First-principles data

Compound	Space group	System	Theory	Work function Φ [eV]
Cu2PS4	I-42m	(100) surface, 13.3 Å film	PBEsol	5.82
(100) CaAu2Si2 surface	No. 139	12.9 Å film	HSE12+SOC	4.41
RuCuZn2	-	(110)-oriented slab, about 8 Å thick, with Pd for the outermost Cu	AM05	4.57
(010) TaNi4Ga surface	No. 12	11.7 Å film	r2SCAN	4.66